## H2S on Pt(111) precovered with 0.25 ML O in fcc sites, (2×2) cell, molecular adsorbate, areal density 0.94 nm⁻²
r2SCAN+rVV10 results
Bader net charge on the adsorbed molecule or its fragments: 0.31 e
change in surface work function due to the adsorbate: -0.75 eV

## diamond cubic Si (space group Fd-3m), Be on Si's site, charge -1, spin 1/2, about C3v symmetry, nucleus: Si with 3 Si at 2.36 Å and 1 Be at 2.37 Å, with the most spin
r2SCAN on HSE06 geometries results
remark: probably depends on the cell's size; the isotropic part lacks core polarization
²⁹Si a_iso: -97.9 MHz
axial spin-dipolar term b of the ²⁹Si A-tensor (A∥ = a_iso + 2b): -22.3 MHz

## pristine (100) surface of TiN, TiI4 adsorbed, 1.16 nm² of surface per supercell
transition-state theory on rev-vdW-DF2//r2SCAN+rVV10 results
remark: not checked against measurements
k_B T² d ln k_des/dT for molecular desorption at 250 °C: 3.73 eV
base-10 logarithm of the rate constant for desorption of the intact molecule in s⁻¹ at 150 °C: -26.1
base-10 logarithm of the rate constant for desorption of the intact molecule in s⁻¹ at 250 °C: -17.6
base-10 logarithm of the rate constant for desorption of the intact molecule in s⁻¹ at 350 °C: -11.8
base-10 logarithm of the rate constant for desorption of the intact molecule in s⁻¹ at 450 °C: -7.7

## amorphous InGaZnO4 of low density (4.75 g/cm³), O atom (bonded to 2 In and 1 Ga; 3.20 Å from the defect) at an O vacancy (charge 0; the missing O was bonded to 2 In and 1 Zn; nearest metals Zn at 1.6 Å, In at 1.9 Å, In at 2.5 Å, Ga at 3.0 Å and Ga at 3.5 Å)
HSE06 on r2SCAN geometries results
remark: such values missed their lab check; a learned potential made the glass
C_Q(¹⁷O): 5.67 MHz

## amorphous Al2O3 with 7.2 OH/nm², reaction Mo(cht)(CO)3 → Mo(cht)(CO)2* + CO (Mo(cht)(CO)3 = tricarbonyl(cycloheptatriene)molybdenum) at a full inhibitor layer of acetylacetone (enol) (bound by Hacac + OH* → C5H7O2* + H2O; 3.6 per nm²), 1.11 nm² of surface per supercell
HSE06-D3(BJ)//r2SCAN+rVV10 results
remark: not checked against measurements; a surface atom is drawn up, over an unknown barrier; one patch of a glass that a learned potential made; the slab has a lower form
reaction energy with the products still adsorbed, referenced to the separated reactants: 1.62 eV
ΔE_rxn (separated reactants → separated products): 1.96 eV

## monoclinic HfO2, silver incorporated on the hafnium sublattice, charge -1, atom: Ag with 4 O at 1.96 to 2.04 Å, part of the defect
DFT (r2SCAN) results
Ag Bader charge q (ground state): 1.20 e

## breaking of the Si–N bond by an aqueous HF2⁻ ion in a Si(OSiH3)2(OH)-NHSiH3 cluster representing silicon oxynitride, plus 3 explicit H2O, etchant conc. 1 M, proceeding associatively
LC-ωPBE-D3(BJ)/SMD//B3LYP-D4 results
remark: this method missed its lab check
G(reactant complex) − G(separated reactants) at 25 °C: 21.5 kJ mol⁻¹
free energy of the Si–F bond-forming transition state TS1 relative to the isolated reactants at 25 °C: 64.2 kJ mol⁻¹
ΔG_IM relative to the sum of the isolated reactants (adduct intermediate, T = 25 °C): 13.2 kJ mol⁻¹
G_rel(TS2) at 25 °C (Si–N bond rupture, isolated reactants = 0): 20.1 kJ mol⁻¹
ΔG of the product complex vs. separated reactants (25 °C): -5.9 kJ mol⁻¹

## bare Cu(111), (diethylamino)trimethylsilane adsorbed, 0.88 nm² cell
r2SCAN+rVV10 results
d_min(H_molecule–Cu_surface): 2.17 angstrom
net charge of the adsorbed molecule by Bader charge analysis: -0.03 e